rev-vdW-DF2 predicts that PbSbO2Cl (I4mm) has a density of 7.04 g/cm³ and an energy above competing phases of 52 meV/atom. When PbSbO2Cl (nadorite, Cmcm) is measured, the density is 7.02 g/cm³ (single crystal, measured specific gravity).
r2SCAN+rVV10 gives tetragonal zirconium dihydride a density of 5.67 g/cm³, a cohesive energy of 4.21 eV/atom and a states at Fermi level of 0.18 per eV per atom. Experiment gives ZrH2 (I4/mmm) a density of 5.6 g/cm³ (298 K) and a cohesive energy of 4.19 eV per atom.